Simulation summary

When V2O3 in C2/c is calculated with spin-polarised G0W0@HSE06, the E(lowest unoccupied d) − E_CBM (G₀W₀/HSE06) is 0.00 eV.
We ran spin-polarised G0W0@HSE06 on La4CoO8 in Cmmm and found that its E(lowest unoccupied d) − E_CBM (G₀W₀/HSE06) is 0.00 eV.
When orthorhombic Li3FeO3 in Pnma, no. 62 is calculated with spin-polarised G0W0@HSE06, the E(lowest unoccupied d) − E_CBM (G₀W₀/HSE06) is 0.00 eV.
When Ti3VO8 in C222 is calculated with spin-polarised G0W0@HSE06, the E(lowest unoccupied d) − E_CBM (G₀W₀/HSE06) is 0.00 eV.
When murdochite-type Ni6MnO8 is calculated with spin-polarised G0W0@HSE06, the E(lowest unoccupied d) − E_CBM (G₀W₀/HSE06) is 0.00 eV.
When Li2Mn3F8 in R-3m (start: HSE06) is calculated with spin-polarised G0W0@HSE06, the E(lowest unoccupied d) − E_CBM (G₀W₀/HSE06) is 2.41 eV.
We ran spin-polarised G0W0@HSE06 on monoclinic RbV4O8 in C2/m, no. 12 (start: HSE06) and found that its E(lowest unoccupied d) − E_CBM (G₀W₀/HSE06) is 0.00 eV.
When triclinic TlMnF6 in P-1, no. 2 is calculated with spin-polarised G0W0@HSE06, the E(lowest unoccupied d) − E_CBM (G₀W₀/HSE06) is 0.00 eV.
We ran spin-polarised G0W0@HSE06 on NiTeO3 in Pnma and found that its E(lowest unoccupied d) − E_CBM (G₀W₀/HSE06) is 0.00 eV.
We ran spin-polarised G0W0@HSE06 on SrCo4O8 in C2/m and found that its E(lowest unoccupied d) − E_CBM (G₀W₀/HSE06) is 0.00 eV.
We ran spin-polarised G0W0@HSE06 on rhombohedral ScVO3 in R-3, no. 148 (start: HSE06) and found that its E(lowest unoccupied d) − E_CBM (G₀W₀/HSE06) is 0.00 eV.
We ran spin-polarised G0W0@HSE06 on CuMnVO4 in Cmcm and found that its E(lowest unoccupied d) − E_CBM (G₀W₀/HSE06) is 0.00 eV.
When trigonal Li2MnO2 in P-3m1, no. 164 (start: HSE06) is calculated with spin-polarised G0W0@HSE06, the E(lowest unoccupied d) − E_CBM (G₀W₀/HSE06) is 1.34 eV.
When rhombohedral manganese fluorosilicate (MnSiF6) in R-3, no. 148 (start: HSE06) is calculated with spin-polarised G0W0@HSE06, the E(lowest unoccupied d) − E_CBM (G₀W₀/HSE06) is 1.91 eV.
We ran spin-polarised G0W0@HSE06 on triclinic GeV2O6 in P-1, no. 2 and found that its E(lowest unoccupied d) − E_CBM (G₀W₀/HSE06) is 0.00 eV.
We ran spin-polarised G0W0@HSE06 on O'3-sodium nickel oxide in C2/m, no. 12 and found that its E(lowest unoccupied d) − E_CBM (G₀W₀/HSE06) is 0.00 eV.